First-principles data

Within hybrid DFT (HSE06), diffusion of the Y_Al-V_Al complex in theta-aluminum(III) oxide (path: the lowest for long-range travel along one line, charge -3) (remark: a rival form or path lies close; not checked against measurements) is found to have a minimum eigenvalue of ΔPij = Pij(saddle) − ⟨Pij(ground state)⟩, averaged over orientations, P being the elastic dipole tensor (positive for expansion) of -15.1 eV, an intermediate principal component of the activation elastic dipole, saddle point minus orientation-averaged ground state (positive if it expands the crystal) of 9.4 eV and a largest principal value of the saddle-point elastic dipole tensor relative to the orientationally averaged ground-state dipole tensor (positive for lattice expansion) of 24.0 eV.
Within DFT (PBEsol), S migration by the interstitial mechanism in HfSiO4 in I41/amd (path: the lowest for long-range travel along one line, charge +2) (remark: not checked against measurements) is found to have a minimum eigenvalue of ΔPij = Pij(saddle) − ⟨Pij(ground state)⟩, averaged over orientations, P being the elastic dipole tensor (positive for expansion) of -9.0 eV, an intermediate principal component of the activation elastic dipole, saddle point minus orientation-averaged ground state (positive if it expands the crystal) of 5.8 eV and a largest principal value of the saddle-point elastic dipole tensor relative to the orientationally averaged ground-state dipole tensor (positive for lattice expansion) of 9.6 eV.
Within hybrid DFT (HSE06), W_i migration in cubic scandium sesquioxide (path: the lowest for long-range travel, charge +2) (remark: the supercell may bias an open shell's anisotropy; not checked against measurements) is found to have a minimum eigenvalue of ΔPij = Pij(saddle) − ⟨Pij(ground state)⟩, averaged over orientations, P being the elastic dipole tensor (positive for expansion) of -14.3 eV, an intermediate principal component of the activation elastic dipole, saddle point minus orientation-averaged ground state (positive if it expands the crystal) of 0.8 eV and a largest principal value of the saddle-point elastic dipole tensor relative to the orientationally averaged ground-state dipole tensor (positive for lattice expansion) of 7.7 eV.
Within hybrid DFT (HSE06), Ti migration by the interstitial mechanism in zinc-blende InP in F-43m (path: the lowest for long-range travel, charge +4) (remark: the same calculation in r2SCAN missed its lab check) is found to have a minimum eigenvalue of ΔPij = Pij(saddle) − ⟨Pij(ground state)⟩, averaged over orientations, P being the elastic dipole tensor (positive for expansion) of 0.4 eV, an intermediate principal component of the activation elastic dipole, saddle point minus orientation-averaged ground state (positive if it expands the crystal) of 2.2 eV and a largest principal value of the saddle-point elastic dipole tensor relative to the orientationally averaged ground-state dipole tensor (positive for lattice expansion) of 2.2 eV.
Within DFT (r2SCAN), Br migration by the interstitial mechanism in CuAu-I ordered InGaAs2 in P-4m2 (an ordered alloy, path: the lowest for long-range travel within one plane, charge -1) (remark: not checked against measurements) is found to have a minimum eigenvalue of ΔPij = Pij(saddle) − ⟨Pij(ground state)⟩, averaged over orientations, P being the elastic dipole tensor (positive for expansion) of -2.8 eV, an intermediate principal component of the activation elastic dipole, saddle point minus orientation-averaged ground state (positive if it expands the crystal) of 1.1 eV and a largest principal value of the saddle-point elastic dipole tensor relative to the orientationally averaged ground-state dipole tensor (positive for lattice expansion) of 11.7 eV.
Within hybrid DFT (HSE06), Pt migration by the interstitial mechanism in Si2N2O in Cmc21 (path: the lowest for long-range travel along one line, charge 0) (remark: a rival form or path lies close; not checked against measurements) is found to have a minimum eigenvalue of ΔPij = Pij(saddle) − ⟨Pij(ground state)⟩, averaged over orientations, P being the elastic dipole tensor (positive for expansion) of -0.5 eV, an intermediate principal component of the activation elastic dipole, saddle point minus orientation-averaged ground state (positive if it expands the crystal) of 0.7 eV and a largest principal value of the saddle-point elastic dipole tensor relative to the orientationally averaged ground-state dipole tensor (positive for lattice expansion) of 3.7 eV.
Within RPBE, C_i migration in fcc nickel (path: the lowest for long-range travel) (remark: this method missed its lab check) is found to have a minimum eigenvalue of ΔPij = Pij(saddle) − ⟨Pij(ground state)⟩, averaged over orientations, P being the elastic dipole tensor (positive for expansion) of 0.4 eV, an intermediate principal component of the activation elastic dipole, saddle point minus orientation-averaged ground state (positive if it expands the crystal) of 4.9 eV and a largest principal value of the saddle-point elastic dipole tensor relative to the orientationally averaged ground-state dipole tensor (positive for lattice expansion) of 4.9 eV.
Cl_i migration in zinc-blende gallium(III) antimonide in F-43m (path: the lowest for long-range travel, charge -1) was studied in DFT (PBEsol) (remark: a rival form or path lies close; not checked against measurements), where its minimum eigenvalue of ΔPij = Pij(saddle) − ⟨Pij(ground state)⟩, averaged over orientations, P being the elastic dipole tensor (positive for expansion) equals -9.3 eV, its intermediate principal component of the activation elastic dipole, saddle point minus orientation-averaged ground state (positive if it expands the crystal) equals 4.5 eV and its largest principal value of the saddle-point elastic dipole tensor relative to the orientationally averaged ground-state dipole tensor (positive for lattice expansion) equals 4.5 eV.
Within hybrid DFT (HSE06), Cr_i migration in 4H-carborundum in P6_3mc (path: the lowest for long-range travel within one plane, charge +1) (remark: a change of spin could lower the barrier; the supercell may bias an open shell's anisotropy; not checked against measurements) is found to have a minimum eigenvalue of ΔPij = Pij(saddle) − ⟨Pij(ground state)⟩, averaged over orientations, P being the elastic dipole tensor (positive for expansion) of -1.6 eV, an intermediate principal component of the activation elastic dipole, saddle point minus orientation-averaged ground state (positive if it expands the crystal) of 5.7 eV and a largest principal value of the saddle-point elastic dipole tensor relative to the orientationally averaged ground-state dipole tensor (positive for lattice expansion) of 32.1 eV.